When a V_Hf^{0} center (site 2 of 2) in Hf3ZrO8 (P-42m, No. 111) (supercell of 24 atoms) is calculated with revPBE, the total spin moment per cell is 4 μ_B and the highest spin moment of any atom is 0.695 μ_B.
We ran WC on a V_Ca^{0} center in calcite calcium carbonate (R-3c, No. 167) (supercell of 40 atoms) and found that its total spin moment per cell is 1.998 μ_B and its highest spin moment of any atom is 0.145 μ_B.
We ran LDA (VWN) on a Nb_Hf center in HfSnS4 (P-3m1, No. 164) (1 out of 4) (remark: doubtful: the moment doesn't fit the electron count, so bands are partly filled on this k-mesh) and found that its total spin moment per cell is 0.666 μ_B and its highest spin moment of any atom is 0.327 μ_B.
We ran GGA-PBEsol on a Bi_Te center (next to 4 Cd) in MgCd2SeTe2 (P3m1, No. 156) (1 out of 8) (remark: doubtful: the moment doesn't fit the electron count, so bands are partly filled on this k-mesh) and found that its total spin moment per cell is 0.553 μ_B and its highest spin moment of any atom is 0.141 μ_B.
We ran GGA-PBE on a C_N center (next to 2 Sc and 4 Y) in YScN2 (C2/m, No. 12) (x_C = 25%) (remark: doubtful) and found that its total spin moment per cell is 0.138 μ_B and its highest spin moment of any atom is 0.060 μ_B.
We ran GGA-PBE on a V_Nb^{0} center (site 2 of 3) in TaNb6P7 (P-6m2, No. 187) (supercell of 42 atoms) (remark: doubtful) and found that its total spin moment per cell is 0.431 μ_B and its highest spin moment of any atom is 0.116 μ_B.
When a Ba_K center in potassium metatantalate (Pm-3m, No. 221) (x_Ba = 25%) is calculated with GGA-PBEsol (remark: doubtful), the total spin moment per cell is 0.250 μ_B and the highest spin moment of any atom is 0.025 μ_B.
When Sb substituting for Te (site 2 of 2) in Cd2Zn3S3Te2 (R3m) (1 in 8) is calculated with optB86b-vdW (remark: doubtful: the moment doesn't fit the electron count, so bands are partly filled on this k-mesh), the total spin moment per cell is 0.556 μ_B and the highest spin moment of any atom is 0.115 μ_B.
When a Mg_V center in a sheet of vanadium trichloride (x_Mg = 25%) is calculated with GGA-PBE, the total spin moment per cell is 5 μ_B and the highest spin moment of any atom is 1.695 μ_B.
We ran GGA-PBE on a V_Nb^{0} center in NbS2Cl2 (C2/m, No. 12) (supercell of 30 atoms) (remark: doubtful) and found that its total spin moment per cell is 1 μ_B.
When a B_C center in β-salt of tartar (C2/c, No. 15) (x_B = 25%) is calculated with DFT-LDA, the total spin moment per cell is 0.964 μ_B and the highest spin moment of any atom is 0.186 μ_B.
We ran GGA-PBE on a V_Al^{0} center in caesium aluminate (Fd-3m, No. 227) (supercell of 32 atoms) and found that its total spin moment per cell is 2.999 μ_B and its highest spin moment of any atom is 0.529 μ_B.
When a V_Li^{0} center in lithium fluoride (Fm-3m, No. 225) (supercell of 32 atoms) is calculated with GGA-PBE, the total spin moment per cell is 1 μ_B and the highest spin moment of any atom is 0.080 μ_B.
We ran optB88-vdW on N substituting for O (3-fold site) in HfO2 (Pca21) (1 in 16) and found that its total spin moment per cell is 1 μ_B and its highest spin moment of any atom is 0.661 μ_B.
When a V_Al^{0} center in aluminum monophosphide (I-4m2, No. 119) (32-atom supercell at -2% (001) epitaxial strain) is calculated with GGA-PBEsol (remark: doubtful), the total spin moment per cell is 0.408 μ_B and the highest spin moment of any atom is 0.029 μ_B.
We ran GGA-PBE on a C_N center in willemite-II trisilicon tetranitride (x_C = 12.5%) (remark: doubtful: the moment doesn't fit the electron count, so bands are partly filled on this k-mesh) and found that its total spin moment per cell is 0.667 μ_B and its highest spin moment of any atom is 0.262 μ_B.
We ran GGA-PBE on Mg substituting for Al in Sc3Al2N5 (R-3m) (25% Mg) (remark: doubtful) and found that its total spin moment per cell is 0.081 μ_B and its highest spin moment of any atom is 0.034 μ_B.
We ran GGA-PBEsol on As substituting for S (site 1 of 2) in 4H-ZnS (P63mc) (1 in 16) (remark: doubtful: the moment doesn't fit the electron count, so bands are partly filled on this k-mesh) and found that its total spin moment per cell is 0.556 μ_B and its highest spin moment of any atom is 0.121 μ_B.
We ran PBEsol0 on a Sn_Ga center in GaAl2N3 (P3m1, No. 156) (1 out of 4) (remark: doubtful) and found that its total spin moment per cell is 0.002 μ_B and its highest spin moment of any atom is 0.000 μ_B.
When a S_P center in boron subphosphide (R-3m, No. 166) (1 out of 4) is calculated with GGA-PBE, the total spin moment per cell is 0.976 μ_B and the highest spin moment of any atom is 0.259 μ_B.
When a V_Cl^{0} center (site 2 of 3) in chromic chloride (P3212, No. 153) (supercell of 24 atoms) is calculated with DFT-LDA, the total spin moment per cell is 19 μ_B and the highest spin moment of any atom is 3.549 μ_B.
When a V_Sn^{0} center (site 1 of 4) in Sn2SiGe3 (P3m1, No. 156) (supercell of 36 atoms) is calculated with GGA-PBEsol (remark: doubtful), the total spin moment per cell is 0.201 μ_B and the highest spin moment of any atom is 0.012 μ_B.
We ran GGA-PBE on N substituting for O (site 1 of 2) in MgSb2O6 (P42/mnm) (1 in 24) and found that its total spin moment per cell is 1 μ_B and its highest spin moment of any atom is 0.934 μ_B.
We ran DFT-LDA on P substituting for Se in ZrSn2S5Se (P3m1) (1 in 4) (remark: doubtful: the moment doesn't fit the electron count, so bands are partly filled on this k-mesh) and found that its total spin moment per cell is 0.778 μ_B and its highest spin moment of any atom is 0.303 μ_B.
We ran GGA-PBE on a Li_i^{0} center in BST 50/50 (P4mm, No. 99) (supercell of 30 atoms) (remark: doubtful) and found that its total spin moment per cell is 0.250 μ_B and its highest spin moment of any atom is 0.042 μ_B.
We ran GGA-PBE on a V_Bi^{0} center in a sheet of BiSbSe3 (supercell of 20 atoms) (remark: doubtful: the moment doesn't fit the electron count, so bands are partly filled on this k-mesh) and found that its total spin moment per cell is 0.777 μ_B and its highest spin moment of any atom is 0.101 μ_B.
We ran DFT-LDA on a V_S^{0} center (next to 3 Zr) in ZrSnS4 (P-3m1, No. 164) (supercell of 24 atoms) (remark: doubtful) and found that its total spin moment per cell is 0.440 μ_B and its highest spin moment of any atom is 0.133 μ_B.
When a Si_As center (site 1 of 5) in Ga6PAs5 (P3m1, No. 156) (x_Si = 5%) is calculated with vdW-DF-cx (remark: doubtful), the total spin moment per cell is 0.441 μ_B and the highest spin moment of any atom is 0.074 μ_B.
We ran PBE+D3(BJ) on an Al_Se^{0} center in Al2SeS (P-6m2, No. 187) (supercell of 32 atoms) (remark: doubtful: the moment doesn't fit the electron count, so bands are partly filled on this k-mesh) and found that its total spin moment per cell is 0.789 μ_B and its highest spin moment of any atom is 0.037 μ_B.
When a Zn_In center (next to 1 In and 3 Te) in In2Ga2STe3 (P3m1, No. 156) (1 out of 8) is calculated with HSE (remark: doubtful), the total spin moment per cell is 0.500 μ_B and the highest spin moment of any atom is 0.092 μ_B.
We ran PBE+D3(BJ) on a V_Ti^{0} center in TiSn2SSe5 (P3m1, No. 156) (supercell of 36 atoms) (remark: doubtful: the moment doesn't fit the electron count, so bands are partly filled on this k-mesh) and found that its total spin moment per cell is 0.667 μ_B and its highest spin moment of any atom is 0.076 μ_B.
We ran DFT-LDA on a Ga_i^{0} center in GaAlN2 (P3m1, No. 156) (supercell of 36 atoms) and found that its total spin moment per cell is 1 μ_B and its highest spin moment of any atom is 0.217 μ_B.